PBEsol predicts that GeZr3O8 (#115) (at the lattice parameters of HfZr3O8) has an average distance from each atom to its closest neighbor of 2.032 Å and an average nearest-neighbor distance at the 4-coordinate Ge site of 1.997 Å. PBEsol gives CdSnO2 (#107) (at the lattice parameters of CuSnO2) an average distance from each atom to its closest neighbor of 2.084 Å and an average nearest-neighbor distance at the 4-coordinate Cd site of 2.165 Å. PBE gives ordered Hf0.75Zr0.25N (#166) (+3% (10-10) biaxial strain, out-of-plane dimension fixed) an average distance from each atom to its closest neighbor of 2.281 Å, a minimum distance from Hf to its nearest neighbors of 2.255 Å and a first-shell Hf bond distance (max.) of 2.333 Å. PBEsol predicts that c-BAs (sheared by +1.12% between the [001] and [110] axes) has an average distance from each atom to its closest neighbor of 2.062 Å, a minimum distance from As to its nearest neighbors of 2.062 Å and a first-shell As bond distance (max.) of 2.076 Å.